First-principles data

According to r2SCAN on r2SCAN+rVV10 geometries, a surface Hf atom (bonded to H and 6 O; 1.1 Å below the adsorbate-free surface's top heavy atom) beside reacted trisilylamine (split into H8NSi3 (on Hf and O) and H (on Hf)) on clean (001)-oriented monoclinic HfO<sub>2</sub> surface (0.95 nm⁻² coverage) (remark: the surface is metastable, as it has a lower form; other products may be lower) has a ground-state q<sub>Bader</sub>(Hf) of 2.58 e and a Bader charge of Hf with the core hole (hole charge included) of 2.69 e. According to ωB97X-D3(BJ), gaseous Zr(NHtBu)(OMe)3⁺ (doublet, cation of: (tert-butylamido)trimethoxozirconium) has a distance between Zr and N of 2.280 angstrom, a centre-to-ligand Zr–O distance of 1.898 angstrom, a smallest angle between Zr–N and Zr–O bonds at the same Zr atom of 102 degrees, a widest N–Zr–O angle of 106 degrees, a θ<sub>min</sub>(O–Zr–O) of 113 degrees and a largest O–Zr–O bond angle of 115 degrees. According to one-shot HSE06 on r2SCAN+rVV10 orbitals and geometries, a free-standing (111) film of 6 cation layers cut from polar orthorhombic (Pca21) Hf0.5Zr0.5O2 (polar axis c, Hf and Zr in alternate planes, with 1 × (OH⁻ added on the positive face and H⁺ added on the negative face), doped with 2 N for O and 1 O vacancy per 45 Å² cell, dopants in the middle layers) (remark: not checked against measurements) has a dissolution energy of N from NH<sub>3</sub> with formation of H<sub>2</sub>O of 2.893 eV per N. According to r2SCAN+rVV10, wurtzite ZnO with Na on 16.7% of the cation sites and In on 16.7% of the cation sites (stress-free, one quasi-random Zn32Na8In8O48 cell) has an average AIM (Bader) charge of Zn of 1.28 e, an average AIM (Bader) charge of Na of 0.85 e, an average AIM (Bader) charge of In of 1.83 e and an average AIM (Bader) charge of O of -1.30 e. At the LAK with a full core hole on r2SCAN geometries level, an O atom (neighbours Ga at 1.92 Å (which has 4 O), In at 2.13 Å (6 O), In at 2.30 Å (6 O), In at 2.34 Å (6 O)) in amorphous In-Ga-Zn oxide (In:Ga:Zn = 4:1:1) (defect-free, quenched sample 6, 1 eV broadening, energy scale calibrated to ZnO's measured peak) (remark: not checked against measurements; a learned potential made the glass) shows an oxygen K-edge photoabsorption cross section at peak 1 of 2 of 1.32 Mb and an O K-edge absorption cross section at the 2nd of 2 peaks of 0.81 Mb. According to dielectric-dependent range-separated hybrid r2SCAN, CH on Se's site in free-standing monolayer PdSe2 (pentagonal) (remark: such values missed their lab check) has a donor level (1+/0) above E<sub>v</sub> of 0.46 eV, a donor level (1+/0) below E<sub>c</sub> of 2.34 eV, a position of the +1/0 defect transition level relative to E<sub>vac</sub> of -5.84 eV, an acceptor level (0/1−) above E<sub>v</sub> of 1.20 eV, an acceptor level (0/1−) below E<sub>c</sub> of 1.61 eV and a position of the 0/-1 defect transition level relative to E<sub>vac</sub> of -5.10 eV. According to RPBE on r2SCAN geometries, Hf diffusion via vacancies in cubic OsAl (space group Pm-3m) (from substitutional Hf on the Os sublattice plus an Os vacancy, the most stable pair having Hf on an Al site) (remark: not checked against measurements; an upper bound; activation energies built on it missed their lab check) has a 3D migration barrier of 3.21 eV and a highest transition-state energy among the impurity hops, referenced to the ground-state impurity–vacancy complex of 1.77 eV. According to HSE06 (partly with r2SCAN force constants) + T-matrix and Boltzmann transport, the Mg<sub>i</sub> defect in cassiterite (SnO<sub>2</sub>) (q = +2, defect density 1×10²⁰ cm⁻³, without phonon-carrier scattering) (remark: the same calculation in r2SCAN missed its lab check on dopants that give free carriers; the defect's scattering is probably a little low) has a mean defect-induced phonon scattering rate at 1.5 THz of 2.3 ns⁻¹, a mean defect-induced phonon scattering rate at 2 THz of 9.0 ns⁻¹, a mean defect-induced phonon scattering rate at 3 THz of 86 ns⁻¹, a mean defect-induced phonon scattering rate at 4 THz of 96 ns⁻¹, a mean defect-induced phonon scattering rate at 6 THz of 110 ns⁻¹ and a mean defect-induced phonon scattering rate at 8 THz of 120 ns⁻¹. According to HSE06 on r2SCAN geometries, an O atom (bonded to 3 Ga; 2.44 Å from the defect) at an O vacancy holding one H (charge -1; as H on metal; the missing O was bonded to 3 Ga; nearest metals Ga at 1.9 Å, Ga at 2.0 Å, Ga at 2.2 Å, Ga at 3.0 Å and Ga at 3.2 Å) in Ga<sub>2</sub>O<sub>3</sub> in the amorphous phase (remark: such values missed their lab check; a learned potential made the glass; metals trap two of the electrons) has a ¹⁷O quadrupolar coupling constant C_Q of 4.57 MHz. At the RPBE ΔSCF on r2SCAN+rVV10 geometries level, an O atom (bonded to W, and to Al of the surface) of intact adsorbed WOCl4 on bare NiAl(110) (coverage 1.08 per nm²) (remark: not checked against measurements; partly dissociated, with a bond stretched by over 18%) shows an O 1s BE shift (after adding the work function of the surface without adsorbates, reference: O attached to W in WOCl<sub>4</sub> vapor) of -3.37 eV. According to transition-state theory on RPBE//r2SCAN+rVV10, the etch step (*Ge)GeH(OH)2 + HF(g) + H2O(g) → *GeH + GeHF(OH)2(g) + H2O(g) (HF breaking the last Ge-Ge back bond, with H2O as the proton's relay) on H/Ge(111) at a coverage of one H on every top-layer Ge atom (lateral cell size: 1.25 nm²) (remark: r2SCAN+rVV10 missed its lab check on barriers; this method's largest rise lies between other states) has a log10 of the rate constant in s⁻¹ for passage from the adsorbed state through the TS at 25 °C of -13.5, a log10 of the rate constant in s⁻¹ for passage from the adsorbed state through the TS at 250 °C of -2.1 and a log10 of the rate constant in s⁻¹ for passage from the adsorbed state through the TS at 600 °C of 3.9. At the RPBE//rev-vdW-DF2 level, the bond-breaking step CH<sub>3</sub>OH* → CH<sub>3</sub>O* + hydrogen adatom on ruthenium (0001) with a preadsorbed CO density of 5.9 nm⁻² (periodic surface cell of 1.02 square nanometres) shows a barrier height from the adsorbed reactant to the transition state of 1.09 eV, a reverse barrier height, E<sub>b</sub>,rev, from products at infinite separation on the surface of 1.29 eV and a change in transition-state energy from the clean surface, with both energies relative to the gas of 0.31 eV. At the LAK on r2SCAN geometries level, a Zn atom (bonded to 4 O and 1 H; to 4 O without the defect; 2.22 Å from the defect) at interstitial H (charge -1; as H on metal; nearest metals Zn at 1.8 Å, Ga at 1.8 Å, Zn at 2.2 Å, Zn at 2.5 Å and Zn at 2.7 Å) in amorphous mixed oxide of indium, gallium and zinc in the atomic proportions 1:1:4 (remark: such values missed their lab check; a learned potential made the glass; usually not the lowest form at this charge) shows a ⁶⁷Zn quadrupole coupling C_Q (eQV_zz/h) of -11.0 MHz. At the r2SCAN+rVV10 level, a gain peak (mostly the bend of OH bonded to three Al; the highest in wavenumber of 3 such) in the infrared difference spectrum (after less before, reacting groups only, field normal to the surface, 20 cm-1 line width) of the step O-H* + HfCl4 → O-HfCl3* + HCl on hydroxylated α-Al<sub>2</sub>O<sub>3</sub>(1-102) (4.1 terminal OH/nm², 4.1 bridging OH/nm²) (slab model with a cell area of 1.2 nm²) (remark: such values missed their lab check in r2SCAN+rVV10; the product may have lower forms) shows a vibrational frequency in the harmonic approximation of 1235 cm⁻¹. At the PBEsol ΔSCF on r2SCAN+rVV10 geometries level, a surface Zr atom (bonded to 6 O, and to F of the adsorbate; 1.6 Å below the adsorbate-free surface's top heavy atom) beside intact adsorbed octafluorocyclobutane on hydroxylated monoclinic ZrO2(-111), with 4.5 bridging OH per nm² (coverage 0.75 per nm²) (remark: its lab check passed, but had no case like this; less sure for a transition metal in a compound) shows a Zr 3d5/2 BE shift from the substrate signal of -0.20 eV. At the rev-vdW-DF2 level, HI on Si-terminated tetragonal MoSi<sub>2</sub>(112) with 5.6 preadsorbed I atoms per nm² (periodic surface cell of 1.24 square nanometres) (remark: the surface itself rearranges; the search may have missed a lower arrangement of the layer) shows a net Bader charge of the adsorbate of -0.02 e, a work function change upon adsorption, ΔΦ of 0.12 eV and an ω<sub>max</sub> of the adsorbate (harmonic) of 2086 cm⁻¹. According to PBEsol on rescaled r2SCAN geometries, an isolated [2-1-10] nanowire with a diameter of 0.58 nm, made of trigonal Ta<sub>2</sub>N (space group P-3m1) (6-atom Ta<sub>4</sub>N<sub>2</sub> repeat unit, axial transport at 300 K) (remark: not checked against measurements) has a ballistic conductance G<sub>b</sub> with E<sub>F</sub> shifted by -0.2 eV of 3.22 G₀, a ballistic conductance G<sub>b</sub> with E<sub>F</sub> shifted by -0.1 eV of 3.98 G₀, a ballistic conductance G<sub>b</sub> with E<sub>F</sub> shifted by +0.1 eV of 5.80 G₀ and a ballistic conductance G<sub>b</sub> with E<sub>F</sub> shifted by +0.2 eV of 6.41 G₀. At the r²SCAN level, a free-standing 0.69 nm thick (100) film of NbAs (space group I41md) (4 atomic layers, with 2.4 Cl atoms/nm² adsorbed in an ordered layer on the top face, 300 K, current along [001]) (remark: not checked against measurements; a slightly lower magnetic state may exist) shows a ballistic conductance per unit width of 1.33 G₀/nm, a G<sub>ballistic</sub>/A of 0.148 ×10¹⁵ S/m², a (G<sub>bal</sub>/A)/(G<sub>bal</sub>/A)_bulk of 7.15 and a bulk-normalized conductivity (CRTA, same τ as bulk) of 4.49. According to r²SCAN, a self-supporting film (orientation (111), thickness 2.96 nm) of cubic Ta (space group Im-3m) (31 atomic layers thick, [10-1] transport direction, T = 300 K) (remark: not checked against measurements; magnetic here, unlike the bulk, perhaps spuriously; functionals differ widely on its moments) has a ballistic conductance per unit width for a Fermi level shift of -0.2 eV of 33.7 G₀/nm, a ballistic conductance per unit width for a Fermi level shift of -0.1 eV of 30.4 G₀/nm, a ballistic conductance per unit width for a Fermi level shift of +0.1 eV of 28.3 G₀/nm and a ballistic conductance per unit width for a Fermi level shift of +0.2 eV of 25.3 G₀/nm. At the DFT-LDA level, polar o-ZrO<sub>2</sub> co-doped on the cation sublattice with Ca (6.25%) and Nb (12.5%) (zero stress, single Zr<sub>26</sub>Nb<sub>4</sub>Ca<sub>2</sub>O<sub>64</sub> SQS, homogeneous polarization switching via Pbcm, O ions crossing the cation planes) (remark: the same calculation in r2SCAN+rVV10 missed its lab check; real films switch at far lower fields) shows a forward-switching intrinsic E<sub>c</sub>, from the steepest gradient of the energy–polarization path of 15.0 MV/cm and an intrinsic coercive field from the maximum slope of the switching path, backward of 17.1 MV/cm. According to r2SCAN on HSE06 geometries, the Ga<sub>Si</sub>-Se<sub>Si</sub> associate in Si (charge 0, spin 1/2, about C3v symmetry, nucleus: Si with 4 Si at 2.35 to 2.36 Å, 3.72 Å from the atom with the most spin, mean of 6 alike) (remark: probably depends on the cell's size) has a ∫(ρ↑ − ρ↓) dV over the atom's Voronoi cell of 0.013 electrons. According to ωB97M-V//r2SCAN+rVV10, the etch step CHF3(g) → CHF2 (on 1 O) + F (on 1 Ga), with the surface's O-Ga parted (CHF3 breaking its C-F bond) on pristine amorphous InGaZnO<sub>4</sub> surface (in-plane supercell area: 1.16 nm2) (remark: not checked against measurements; one patch of a glass that a learned potential made) has an initial-state adsorption energy E<sub>ads</sub> (negative values indicate binding) of -0.74 eV and an energy change from the separated reactants to the product of -1.97 eV. At the HSE06 on r2SCAN geometries level, an O atom (bonded to 2 Ga and 1 Zn; 3.85 Å from the defect) at an O vacancy with one H 2.9 Å away (charge -1; as H on metal; the missing O was bonded to 1 In, 1 Ga and 2 Zn; the metals nearest to the vacant site are Ga at 1.7 Å, In at 1.9 Å, Zn at 2.2 Å, Zn at 2.3 Å and In at 3.6 Å) in amorphous mixed oxide of indium, gallium and zinc in the atomic proportions 3:2:1 (remark: such values missed their lab check; a learned potential made the glass; it may ionize in a larger cell; metals trap two of the electrons, and in HSE06 such forms are almost never as stable as charge +1) shows a ¹⁷O quadrupolar coupling constant C_Q of 6.00 MHz. At the r²SCAN level, B substituting for Ga at an a-type threading edge dislocation (TED) in hexagonal GaN (space group P6<sub>3</sub>mc) (Burgers vector 1/3⟨11-20⟩, line along [0001], glide plane (1-100), core structure: 8 ring, one defect per 10.4 Å of line) (remark: this method missed its lab check in Si) shows a binding energy to the dislocation in charge state 0 (positive = attractive) of 3.69 eV.